hybrid DFT (HSE06) predicts that O-deficient site (V_O) with added S close to the a-HfO2/a-InGaZnO4 interface (z = 0.8 Å into amorphous InGaZnO4, with z = 0 at interface 1) (remark: one site in one model; a metastable level; includes a wider rearrangement of the stack; this method missed its lab check) has a thermodynamic transition level ε(+3/+2) relative to the valence band maximum of amorphous InGaZnO4 of 1.48 eV.

DFT (r2SCAN) predicts that an O vacancy with added NH near the a-Al2O3/a-InGaZnO4 interface (z = 0.2 Å into amorphous InGaZnO4, with z = 0 at interface 1) (remark: one site in one model; a metastable level in HSE06; the glass itself may hold the carrier; includes a wider rearrangement of the stack; the same calculation in HSE06 missed its lab check) has a thermodynamic transition level ε(+2/+1) relative to the valence band maximum of amorphous InGaZnO4 of 1.18 eV.

TASK predicts that interstitial H near the interface of amorphous SiO2 on amorphous InGaZnO4 (4.0 Å into the amorphous InGaZnO4 from interface 2, bonded to 1 O at charge +1, bonded to 1 Ga at charge -1) (remark: one site in one model; a metastable level in HSE06; the glass itself may hold the carrier; the same calculation in HSE06 missed its lab check) has a thermodynamic transition level ε(0/-1) relative to the valence band maximum of amorphous InGaZnO4 of 0.49 eV.